When the In_Hf-Zr_Hf associate in monoclinic HfO2 (charge 0, spin 1/2, about C1 symmetry, nucleus: Hf with 7 O at 2.07 to 2.18 Å, 2.07 Å from the atom with the most spin) is calculated with r2SCAN on HSE06 geometries (remark: the isotropic part lacks core polarization), the isotropic ¹⁷⁷Hf hyperfine coupling a is -20.9 MHz and the axial ¹⁷⁷Hf hyperfine coupling b (A∥ = a + 2b) is 0.69 MHz.

When the reaction Ru(C6H6)(chd)* → Ru(chd)* + C6H6* on Al-terminated RuAl(100) precovered with 14.9 Al per nm² (1.61 nm² cell, chd: 1,3-cyclohexadiene) is calculated with harmonic transition-state theory on r2SCAN+rVV10//rev-vdW-DF2 (remark: the same calculation in rev-vdW-DF2 missed its lab check on clean surfaces' barriers; the barrier may be too high, as the path starts above the reactants' lowest state; the layer is metastable; DFT didn't follow the whole path; may be too fast, as any rise to the separated fragments isn't counted), the log10 of the forward rate constant in s⁻¹ (200 °C) is -5.1, the log10 of the forward rate constant in s⁻¹ (300 °C) is -2.2, the log10 of the forward rate constant in s⁻¹ (400 °C) is -0.2 and the log10 of the reaction probability per collision from the gas (300 °C) is -12.6.

We ran HSE06 (partly with r2SCAN force constants) + T-matrix and Boltzmann transport on the Bi_Mg defect in magnesium oxide (MgO) (Fm-3m, No. 225) (charge state +3, free-carrier scattering neglected, defect concentration 1 × 10²⁰ cm⁻³) (remark: the same calculation in r2SCAN missed its lab check on dopants that give free carriers; the defect's scattering is probably a little low) and found that its lattice thermal conductivity at 300 K (free paths limited by boundaries to 20 nm) is 14.7 W/(m K), its lattice thermal conductivity at 300 K (free paths limited by boundaries to 100 nm) is 21.1 W/(m K) and its lattice thermal conductivity at 300 K (free paths limited by boundaries to 1000 nm) is 26.4 W/(m K).

We ran r2SCAN+rVV10 on the reaction 1/2 O2(g) → O(surface) on Ge(100)-(2×1) with singly Cl-capped dimer atoms and 3.1 O/nm² adsorbed (in-plane supercell area: 1.28 nm2) (remark: this method missed its lab check on metals; a rebuilt layer, which a real surface needn't reach) and found that its mean reaction energy (from zero up to this coverage) is -2.48 eV and its mean reaction energy (from 1.6 per nm² up to this coverage) is -2.35 eV.

When W on Ga's site in zinc-blende GaAs (F-43m) (charge +1, spin 1, about Td symmetry, nucleus: As with 1 W at 2.46 Å and 3 Ga at 2.49 Å, 2.46 Å from the atom with the most spin, mean of 4 alike) is calculated with HSE06 (remark: the isotropic part lacks core polarization; in a test radical the isotropic part was over 25% off the all-electron value), the isotropic ⁷⁵As hyperfine coupling a is -42.0 MHz and the axial ⁷⁵As hyperfine coupling b (A∥ = a + 2b) is -5.69 MHz.

When the gas-phase conversion of W(CH3O)Cl4 to W(CH3O)2Cl3 via protonolysis by CH3OH with release of HCl is calculated with PBE0-D3(BJ)//ωB97X-D3(BJ) (remark: the same calculation in ωB97M-V missed its lab check on activation energies; the saddle lies below the separated products; strong spin-orbit coupling is left out), the activation enthalpy at 298 K (from separated reactants, doublet path) is -23.0 kJ/mol.

When Cl loss from adsorbed Al(CH3)2Cl to give Al(CH3)2* and Cl* on the Al/Ir termination of IrAl(110) after preadsorption of 2.9 PF3/nm² (periodic surface cell of 1.02 square nanometres) is calculated with optB88-vdW//rev-vdW-DF2 (remark: the same calculation in rev-vdW-DF2 missed its lab check on clean surfaces' barriers; no saddle was found on the path; the clean surface's value is doubtful), the energy of the proposed path's top less that on the clean surface, both relative to the gas is 0.03 eV.

When the Ce_Ga defect in α-GaN (charge state +1, free-carrier scattering neglected, directionally averaged) is calculated with PBEsol (partly with r2SCAN force constants) + T-matrix and Boltzmann transport (remark: the same calculation in r2SCAN missed its lab check on dopants that give free carriers; the defect's scattering is probably a little low), the threshold defect concentration (lowering the lattice thermal conductivity at 300 K by 10%) is 2e+18 cm⁻³ and the threshold defect concentration (lowering the lattice thermal conductivity at 300 K by 50%) is 4.8e+19 cm⁻³.

When an O atom (bonded to 3 Ga; 2.78 Å from the defect) at an O vacancy (charge 0; the missing O was bonded to 3 Ga; nearest metals Ga at 1.4 Å, Ga at 1.6 Å, Ga at 2.3 Å, Ga at 3.1 Å and Ga at 3.6 Å) in amorphous Ga2O3 is calculated with HSE06 on r2SCAN geometries (remark: such values missed their lab check; a learned potential made the glass), the quadrupole coupling C_Q of ¹⁷O is 5.07 MHz.

We ran ωB97M-V//ωB97X-D3(BJ) on the gas-phase conversion of MoBr4 to Mo(OOH)Br3 via protonolysis by H2O2 with release of HBr and found that its Eckart tunneling factor at the highest transition state (100 °C) is 1.4, its Eckart tunneling factor at the highest transition state (200 °C) is 1.3, its Eckart tunneling factor at the highest transition state (300 °C) is 1.2 and its Eckart tunneling factor at the highest transition state (400 °C) is 1.1.

We ran PBEsol + defect scattering theory on the N_i-V_Rh associate in Rh (Fm-3m, No. 225) and found that its residual resistivity in the dilute limit is 4.81 μΩ cm per at.%.

We ran HSE06 ΔSCF on r2SCAN+rVV10 geometries on a Cl atom (bonded to 2 In of the surface) of reacted BCl3 (split into BCl2 (on O) and Cl (on In)) on bare bixbyite In2O3(111) (coverage 0.56 per nm²) (remark: its lab check passed, but had no case like this; other products may be lower) and found that its core-level Cl 2p3/2 binding energy (from the vacuum level of the adsorbate-free surface, calibrated to one measured line) is 203.47 eV.

We ran HSE06 on V_O near the interfaces of a Hf0.5Zr0.5O2/SiO2 bilayer on Si(001) (lower Si(001) face, interface 4 with a-SiO2, site 1.3 Å into the SiO2, bonded to 2 Si) (remark: one site in one model; one charge is only metastable; this method missed its lab check) and found that its transition level above valence band of Si (+2/0) is -0.37 eV, its transition level below conduction band of Si (+2/0) is 1.49 eV, its transition level above valence band of amorphous Hf0.5Zr0.5O2 (+2/0) is 2.92 eV, its transition level below conduction band of amorphous Hf0.5Zr0.5O2 (+2/0) is 2.39 eV, its transition level above valence band of amorphous SiO2 (+2/0) is 3.43 eV and its transition level below conduction band of amorphous SiO2 (+2/0) is 4.04 eV.

When a C dangling bond (backed by three C, a C on a Si site of the top layer) with added CH3 near the interface of SiO2 on the polar faces of 4H-SiC (model 4) (depth 1.1 Å in the 4H-SiC, SiO2 on Si-face (0001), interface 1) is calculated with HSE06 (remark: one site in one model; shallow levels aren't counted; a lower structure may be missing; its depth differs with its charge), the stable charge across the gap of 4H-SiC is 0.00 e.

We ran PBEsol on Ru at the Σ5 (001) twist grain boundary in bcc Mo (1.01 solute atoms per nm²) (remark: the same calculation in r2SCAN missed its lab check) and found that its segregation energy from its most stable site in bulk Mo (negative if bound) (most stable site) is -1.09 eV.

We ran harmonic transition-state theory on r2SCAN+rVV10//rev-vdW-DF2 on Br transfer from adsorbed CH3Br to the Si/Ti-terminated C54-TiSi2(131) surface (unit cell with a < b < c) to give CH3* and Br* (remark: the same calculation in rev-vdW-DF2 missed its lab check on barriers) and found that its log10 of the forward rate constant in s⁻¹ (200 °C) is 7.8, its log10 of the forward rate constant in s⁻¹ (300 °C) is 8.6, its log10 of the forward rate constant in s⁻¹ (400 °C) is 9.3, its log10 of the backward rate constant in s⁻¹ (300 °C, per site at unit coverages) is -7.3 and its log10 of the reaction probability per collision from the gas (300 °C) is 0.0.